Simulation summary

A Zr atom occupying a W lattice site (Zr(W)) in 2H-WS2 was studied in HSE06, where its E_ZPL (hole capture, initial charge -2) equals 0.86 eV, its Franck–Condon shift for hole capture at charge -2 equals 0.02 eV, its emission peak energy for radiative hole capture in charge state -2 equals 0.84 eV and its FWHM at 300 K of the luminescence from hole capture by a centre of charge -2 equals 0.07 eV.

A vacancy on the I sublattice (V(I)) in laurionite-type Ba(OH)I was studied in r²SCAN+rVV10 with HSE06 band edges, where its E_ZPL (hole capture, initial charge 0) equals 3.84 eV, its Franck–Condon shift for hole capture at charge 0 equals 0.73 eV, its mean phonon energy Eph for capture of a hole by the 0 charge state equals 40 meV, its classical activation barrier to radiationless hole capture at a centre of charge 0 equals 3.34 eV, its emission peak energy for radiative hole capture in charge state 0 equals 3.12 eV and its FWHM at 300 K of the luminescence from hole capture by a centre of charge 0 equals 0.50 eV.